We ran r²SCAN+rVV10 on one Sr atom on free-standing monolayer 1H-MoTe2 with two Te vacancies, one in each face and as close as they can be (where it lands, in a periodic sheet of 61 atoms) and found that its ε_HOMO relative to E_vac on the atom's side is -4.25 eV and its energy of the lowest unoccupied state referenced to the atom-side vacuum level is -3.44 eV.
We ran HSE06+rVV10 on r²SCAN+rVV10 geometries on one Ga atom on a free-standing 1H-MoTe2 monolayer with a top-bottom Te vacancy pair at the closest possible separation (as adsorbed, periodic sheet model with 61 atoms) and found that its ε_HOMO relative to E_vac on the atom's side is -5.10 eV and its energy of the lowest unoccupied state referenced to the atom-side vacuum level is -4.10 eV.